First-principles data

Within HSE06+D3, orthorhombic Hf1 S3 [Cmcm, No. 63] ((010) in-plane biaxial strain of +2%) is found to have a lattice constant a of 5.177 Å, a lattice constant b of 18.30 Å, a lattice constant c of 3.649 Å, a density of 5.277 g/cm³, a mean distance to the nearest neighbour of 2.318 Å and a shortest distance from S to its first shell of neighbours of 2.057 Å. In the lab, unstrained Hf1 S3 (P21/m) shows a density of 5.7 g/cm³. Within GGA-PBEsol, CsCl-type BaS (at 6 GPa) is found to have a mean electron effective mass of 0.29 m_e.